First-principles data

FeCoNi (space group I4mm), (100) surface, 6.2 Å film | DFT (LDA) | magnetization M 1.7 μ_B/atom
Fe3Ni intermetallic (space group Cmmm, No. 65), (010) slab, 7.8 Å film | optB86b-vdW | magnetization M 2.1 μ_B/atom